Calculated properties

| compound | space group | system | functional | remark | work function [eV] |
|---|---|---|---|---|---|
| TiVW (100) surface | P4/nmm | 9.3 Å film | LDA | - | 3.46 |
| Cr2Al (10-10) surface | P-3m1 | 10.5 Å film | r2SCAN | doubtful | 3.64 |